First-principles data

Sr2CuTaO6 in C2/m / HSE06 / calculated VBM–CBM gap 2.49 eV
LiFeSe2 in I-42d / r2SCAN+rVV10 / net spin moment 0.00 Bohr magnetons per atom
Ba2Eu2Cu2Ti2O11 in P4/mmm / r²SCAN / calculated VBM–CBM gap 0.00 eV
YHf4N5 in P6_3/mmc / r²SCAN / volumetric mass density 11.86 g/cm^3 / energy above the convex hull of competing phases 92 meV atom⁻¹ / cohesive energy per atom 7.20 eV atom⁻¹ / density of states at the Fermi level 0.10 per eV per atom